Computed values

monoclinic GdY3Sc4O12 in Pm, No. 6 was studied in PBEsol, where its total magnetic moment per atom equals 0.35 μ_B/atom.
cubic MnCoCuAl in F-43m, No. 216 was studied in OFR2, where its total magnetic moment per atom equals 1.10 μ_B/atom.
The (100) surface of tetragonal BaCoSi in P4/nmm, No. 129 (3.9 Å film) was studied in r2SCAN, where its total magnetic moment per atom equals 0.12 μ_B/atom.
The (100) surface of monoclinic Zn2Cr3O8 in C2/m, No. 12 (9.5 Å film) was studied in r2SCAN, where its total magnetic moment per atom equals 0.46 μ_B/atom.
CrRh3 in Pm-3m was studied in PBEsol, where its total magnetic moment per atom equals 0.29 μ_B/atom.
The (11-20) surface of rhombohedral MnNiF6 in R-3, No. 148 (4.9 Å film) was studied in HISS, where its total magnetic moment per atom equals 0.62 μ_B/atom.
The (111) surface of cubic Co8N in Fm-3m, No. 225 (12.3 Å film) was studied in r2SCAN, where its total magnetic moment per atom equals 1.53 μ_B/atom.
Within r2SCAN, Co2Pt2Ni3 in C2/m is found to have a total magnetic moment per atom of 0.94 μ_B/atom.
A thin film exposing the (001) face of CoNi2 (about 12 Å thick ({111} on the underlying cubic axes), with Fe for the outermost Ni) was studied in r2SCAN, where its total magnetic moment per atom equals 1.55 μ_B/atom.
Within PBEsol, the (100) surface of monoclinic Mn4CuO8 in C2/m, No. 12 (11.3 Å film) is found to have a total magnetic moment per atom of 0.95 μ_B/atom.
Within r²SCAN+rVV10, the (110) surface of tetragonal Ni5Cu in P4/mmm, No. 123 (6.9 Å film) is found to have a total magnetic moment per atom of 0.63 μ_B/atom.
Within PBEsol, Fe4Ga2SnGe in I4/mmm is found to have a total magnetic moment per atom of 0.09 μ_B/atom.
The (10-11) surface of trigonal Co4Pd in P-3m1, No. 164 (8.8 Å film) was studied in r2SCAN, where its total magnetic moment per atom equals 1.58 μ_B/atom.
The (100) surface of LaNi9In2 in P4/mbm (12.3 Å film) was studied in AM05, where its total magnetic moment per atom equals 0.11 μ_B/atom.
The (010) surface of orthorhombic AgCoF4 in Cmmm, No. 65 (3.6 Å film) was studied in r²SCAN+rVV10 (remark: not the ground state), where its total magnetic moment per atom equals 0.67 μ_B/atom.
Within r2SCAN, tetragonal TiFe2Co5 in I4/mmm, No. 139 (remark: doubtful) is found to have a total magnetic moment per atom of 1.69 μ_B/atom.
tetragonal Ni5AuIn2 in I4/mmm, No. 139 was studied in PBEsol, where its total magnetic moment per atom equals 0.03 μ_B/atom.
tetragonal MnAuZn2 in I-4m2, No. 119 was studied in HSE06, where its total magnetic moment per atom equals 1.07 μ_B/atom.
The (100) surface of orthorhombic YRuO3 in Pnma, No. 62 (8.7 Å film) was studied in vdW-DF-C09, where its total magnetic moment per atom equals 0.05 μ_B/atom.
The (010) surface of orthorhombic Na2AuCoO4 in Amm2, No. 38 (3.6 Å film) was studied in HSE06 (remark: not the ground state), where its total magnetic moment per atom equals 0.25 μ_B/atom.
The (100) surface of Cs2ReFBr5 in I4mm (7.5 Å film) was studied in HSE06 (remark: not the ground state), where its total magnetic moment per atom equals 0.33 μ_B/atom.
Within r2SCAN, Cr4AgZnTe8 in F-43m is found to have a total magnetic moment per atom of 0.83 μ_B/atom.
Within PBEsol, the (010) surface of Fe5Ir in Cmmm (17.3 Å film) is found to have a total magnetic moment per atom of 2.25 μ_B/atom.
Within r²SCAN+SOC, trigonal Rb2NaMnH6 in P-3m1, No. 164 is found to have a total magnetic moment per atom of 0.20 μ_B/atom.
Within r2SCAN, trigonal FeCo2 in P-3m1, No. 164 is found to have a total magnetic moment per atom of 2.23 μ_B/atom.
Within v2-sregTM, Co4PdNi2 in Cm is found to have a total magnetic moment per atom of 1.24 μ_B/atom.
Ba3Zn2NiO6 in C2 was studied in r²SCAN+rVV10, where its total magnetic moment per atom equals 0.17 μ_B/atom.
Within TM, tetragonal NiPO4 (nickel(III) phosphate) in I41md, No. 109 is found to have a total magnetic moment per atom of 0.17 μ_B/atom.
Within PBEsol, a thin film exposing the (100) face of YTi2Ir2 (about 8 Å thick (on the ordered crystal's own axes), with Rh for the outermost Ir) is found to have a total magnetic moment per atom of 0.15 μ_B/atom.
The (001) surface of tetragonal PrAsO4 (praseodymium arsenate) in I41/a, No. 88 (5.7 Å film) was studied in r2SCAN (remark: doubtful: the cell isn't fully relaxed), where its total magnetic moment per atom equals 0.33 μ_B/atom.
Co5InRhNi in Pm was studied in HSE06, where its total magnetic moment per atom equals 1.38 μ_B/atom.
Within PBEsol, the (100) surface of LiCe2O3H in Immm (6.9 Å film) is found to have a total magnetic moment per atom of 0.28 μ_B/atom.